First-principles data

InGaSb2 (space group R3m) by optB88-vdW => density of states within about 0.2 eV of the Fermi energy 0.043 states/eV per atom
CuCd2GaS4 (space group I-4) by PET-MAD-S 1.6 (machine-learned potential) => heat of formation -0.78 eV atom⁻¹
triclinic Zn2Hf2SO5 (space group P1, #1) by PBEsol => polycrystalline transverse sound velocity 2.804 km/s, θ_D from the mean sound velocity 400.7 K
orthorhombic Ba2CdO3 (space group Immm, #71) by LDA (remark: doubtful: it includes the strain energy of another functional's geometry) => heat of formation -2.37 eV atom⁻¹
orthorhombic Ba2La2NaAgS6 (space group Amm2, #38) by PET-OMat-S (machine-learned potential) => highest Γ-point phonon frequency of the simulation cell 297.9 cm⁻¹
hexagonal LaRhGe (space group P-6m2, #187), on the lattice of LaNiGe by HSE06 => calculated E_g 0.00 eV
Sn3Si (space group Pmma) by SevenNet-l3i5 (machine-learned potential) (remark: without LO-TO splitting) => highest phonon wavenumber at q = 0 (without LO–TO splitting) 286 cm⁻¹
tetragonal Nb3Ru4Cu (space group I4/mmm, #139), -2.4% biaxial strain in the (001) plane by r²SCAN (remark: without LO-TO splitting) => highest phonon wavenumber at q = 0 (without LO–TO splitting) 275 cm⁻¹